Simulation summary

Calculations on Sn3ZrSe8 [P-3m1] with MACE-MPA-0+D3(BJ) (machine-learned potential) yield a minimum optical phonon frequency ω_min at the Γ point (imaginary modes negative) of 14.75 cm^-1.

With PET-OMat-S (machine-learned potential), we obtain for MgCdSSe [R3m] (-2.4% uniaxial strain along [0001]) (remark: without LO-TO splitting) an ω_max(Γ) of 332 cm^-1.

With DFT-LDA, we obtain for BaAlS2F [P4/mmm] an atomic volume of 18.3 Å^3/atom.

With HSE03, we obtain for InGa2As3 [P3m1] a calculated direct gap Eg,dir of 0.493 eV.

With DFT (PBE), we obtain for SnSi5C6 [Cm] (+1.5% uniaxial strain parallel to [001]) an atomic volume of 11.5 Å^3/atom.

Calculations on HfWTi3C5 [R3m] (+1% uniaxial strain parallel to [0001]) with DFT (PBEsol) yield a unit-cell edge length a of 3.079 Å, a cell parameter along the c axis of 38.24 Å, a ρ_calc of 8.978 g/cm3, an avg. NN distance rNN of 2.175 Å, a distance from carbon to the closest atom in its first coordination shell of 2.161 Å and a maximum first-shell bond length around carbon of 2.277 Å.

With rev-vdW-DF2, we obtain for GeSe2 (germanium diselenide) [Pa-3] an atomic volume of 25.2 Å^3/atom.

Calculations on Ga6P3As2Sb [Cm] ((010) biaxial strain, ε∥ = +2%, ε⊥ = 0) with BLYP+D3 yield a calculated band gap of 0.00 eV.